We ran HSE06 on the point defect Zn_Si in β-silicon nitride (charge 0, spin 1, about Cs symmetry, nucleus: N with 2 Si at 1.73 Å and 1 Zn at 1.99 Å, 3.05 Å from the atom with the most spin) and found that its ¹⁴N HFC principal value A_ii (lowest in magnitude) is -5.22 MHz, its ¹⁴N A-tensor eigenvalue of intermediate magnitude is -5.60 MHz, its ¹⁴N HFC tensor principal value of greatest magnitude is 45.6 MHz and its core-polarization contribution to the ¹⁴N isotropic hyperfine coupling constant is -16.9 MHz.